{"compound": "hexagonal Zr2AlN", "space_group": "P63/mmc", "method": "GGA-PBEsol", "lattice constant a [Å]": 3.222, "lattice constant c [Å]": 14.32, "density [g/cm³]": 5.765, "mean distance to the nearest neighbour [Å]": 2.429, "shortest distance between two atoms [Å]": 2.248}
{"compound": "L12 CoPd3", "method": "GGA-PBE", "lattice constant a [Å]": 3.863}
{"compound": "orthorhombic AuCuSn2", "space_group": "Pnnm", "method": "GGA-PBEsol", "lattice constant a [Å]": 5.225, "lattice constant b [Å]": 7.285, "lattice constant c [Å]": 4.300, "density [g/cm³]": 10.10, "mean distance to the nearest neighbour [Å]": 2.670, "shortest distance between two atoms [Å]": 2.612}
{"compound": "rhombohedral CdZn2In2O6", "space_group": "R3m", "system": "Ga(Zn) (site 1 of 2), 25% Ga-doped", "method": "GGA-PBEsol", "lattice constant a [Å]": 3.428, "lattice constant c [Å]": 43.62, "mean distance from the doped site to its 4 nearest neighbours [Å]": 1.963, "change in volume per atom [%]": -0.304}
{"compound": "rhombohedral ordered Mg0.2Zn0.8S0.6Se0.4", "space_group": "R3m", "system": "Cl(S) (next to 1 Mg and 3 Zn), 11.1% Cl-doped", "method": "GGA-PBE", "lattice constant a [Å]": 4.018, "lattice constant c [Å]": 48.83, "mean distance from the doped site to its 4 nearest neighbours [Å]": 2.673, "change in volume per atom [%]": 2.925}
{"compound": "cubic Ta3Sn", "space_group": "Pm-3n", "system": "Nb(Ta), sublattice concentration 1/24", "method": "GGA-PBE", "lattice constant a [Å]": 5.320, "mean distance from the doped site to its 14 nearest neighbours [Å]": 3.094, "change in volume per atom [%]": -0.027}
{"compound": "MoAsBr", "system": "S(Br) in a sheet, sublattice concentration 1/12", "method": "GGA-PBEsol", "lattice constant a [Å]": 3.248, "height between the outermost atoms [Å]": 3.594, "mean distance from the doped site to its 3 nearest neighbours [Å]": 2.351, "change in area per atom [%]": 0.386}
{"compound": "rhombohedral ordered HgS0.5Te0.5", "space_group": "R3m", "method": "GGA-PBEsol", "lattice constant a [Å]": 4.383, "lattice constant c [Å]": 21.57, "density [g/cm³]": 7.783, "mean distance to the nearest neighbour [Å]": 2.616, "shortest distance between two atoms [Å]": 2.531}